Simulation summary

At the r2SCAN+rVV10 level, PdLa₄Te₃ [Cmmm, No. 65] shows a CIELAB lightness L* of 57, a CIELAB a* of -4, a b* (CIELAB color) of 0.00 and a colour coordinate C* (CIELAB) of 4.
According to r2SCAN meta-GGA, Sn₅Mg₄ [I4/mmm, No. 139] has a CIELAB lightness L* of 92, a CIELAB a* of -1, a b* (CIELAB color) of -2 and a colour coordinate C* (CIELAB) of 3.
According to r2SCAN meta-GGA, YIr3Si7 [R-3c] has a CIELAB lightness L* of 73, a CIELAB a* of 1, a b* (CIELAB color) of -2 and a colour coordinate C* (CIELAB) of 2.
At the r2SCAN meta-GGA level, Rh₆WV [P6̄m2, No. 187] shows a CIELAB lightness L* of 87, a CIELAB a* of -1, a b* (CIELAB color) of -1 and a colour coordinate C* (CIELAB) of 1.
At the r2SCAN meta-GGA level, Ni₅Gd [P6/mmm, No. 191] shows a CIELAB lightness L* of 83, a CIELAB a* of 0.00, a b* (CIELAB color) of 3 and a colour coordinate C* (CIELAB) of 3.
At the r2SCAN meta-GGA level, IrMn₃ [P4/mmm, No. 123] shows a CIELAB lightness L* of 82, a CIELAB a* of 0.00, a b* (CIELAB color) of 1 and a colour coordinate C* (CIELAB) of 1.
According to r2SCAN meta-GGA, TlSc3N2 [P63/mmc] has a CIELAB lightness L* of 76, a CIELAB a* of -4, a b* (CIELAB color) of 20 and a colour coordinate C* (CIELAB) of 21.
According to r2SCAN meta-GGA, AuBa₂Si₃ [Fmmm, No. 69] has a CIELAB lightness L* of 70, a CIELAB a* of -1, a b* (CIELAB color) of 2 and a colour coordinate C* (CIELAB) of 2.
According to r2SCAN meta-GGA, AlGaPdRu [Pmmm, No. 47] has a CIELAB lightness L* of 74, a CIELAB a* of 7, a b* (CIELAB color) of 4 and a colour coordinate C* (CIELAB) of 8.
At the r2SCAN meta-GGA level, BiZn₄Ag₈ [I4/mmm, No. 139] shows a CIELAB lightness L* of 85, a CIELAB a* of 1, a b* (CIELAB color) of -2 and a colour coordinate C* (CIELAB) of 2.
According to r2SCAN meta-GGA, In15Bi [P-6m2] has a CIELAB lightness L* of 96, a CIELAB a* of 0.00, a b* (CIELAB color) of 0.00 and a colour coordinate C* (CIELAB) of 0.00.
At the r2SCAN meta-GGA level, AlIr₃La₂ [R3̄m, No. 166] shows a CIELAB lightness L* of 78, a CIELAB a* of 1, a b* (CIELAB color) of 2 and a colour coordinate C* (CIELAB) of 2.
According to r2SCAN meta-GGA, RhZrSc₂ [P4/mmm, No. 123] has a CIELAB lightness L* of 78, a CIELAB a* of 1, a b* (CIELAB color) of 3 and a colour coordinate C* (CIELAB) of 3.
At the r2SCAN meta-GGA level, Zn₆Hf₆O [Fd3̄m, No. 227] shows a CIELAB lightness L* of 77, a CIELAB a* of 1, a b* (CIELAB color) of 1 and a colour coordinate C* (CIELAB) of 2.
At the r2SCAN meta-GGA level, InRh₄Mg₅ [P4/mmm, No. 123] shows a CIELAB lightness L* of 83, a CIELAB a* of 2, a b* (CIELAB color) of 3 and a colour coordinate C* (CIELAB) of 3.
At the r2SCAN meta-GGA level, Cu₁₁As₃ [Amm2, No. 38] shows a CIELAB lightness L* of 82, a CIELAB a* of -1, a b* (CIELAB color) of 3 and a colour coordinate C* (CIELAB) of 3.
According to r2SCAN meta-GGA, GaPd₂Sr₂ [C2/c, No. 15] has a CIELAB lightness L* of 81, a CIELAB a* of -2, a b* (CIELAB color) of 10 and a colour coordinate C* (CIELAB) of 10.
According to r2SCAN meta-GGA, PtPd₂Ge [P4/mmm, No. 123] has a CIELAB lightness L* of 85, a CIELAB a* of 0.00, a b* (CIELAB color) of 1 and a colour coordinate C* (CIELAB) of 1.
At the r2SCAN meta-GGA level, CuAu3Ge [P21/m] shows a CIELAB lightness L* of 85, a CIELAB a* of 1, a b* (CIELAB color) of 3 and a colour coordinate C* (CIELAB) of 3.
According to r2SCAN meta-GGA, GaAu₃Pd₄ [I4/mmm, No. 139] has a CIELAB lightness L* of 82, a CIELAB a* of 1, a b* (CIELAB color) of 5 and a colour coordinate C* (CIELAB) of 5.
At the r2SCAN meta-GGA level, Sn₅Ca [Cmmm, No. 65] shows a CIELAB lightness L* of 89, a CIELAB a* of 1, a b* (CIELAB color) of 2 and a colour coordinate C* (CIELAB) of 2.
At the r2SCAN meta-GGA level, Ca2Zn3Ga2 [C2/m] shows a CIELAB lightness L* of 84, a CIELAB a* of -1, a b* (CIELAB color) of 4 and a colour coordinate C* (CIELAB) of 4.
According to r2SCAN meta-GGA, Zn₃Rh₂Ba₂ [C2/m, No. 12] has a CIELAB lightness L* of 78, a CIELAB a* of 0.00, a b* (CIELAB color) of 3 and a colour coordinate C* (CIELAB) of 3.
At the r2SCAN meta-GGA level, Ga₃Hf₅S [P6₃/mcm, No. 193] shows a CIELAB lightness L* of 76, a CIELAB a* of 0.00, a b* (CIELAB color) of 4 and a colour coordinate C* (CIELAB) of 4.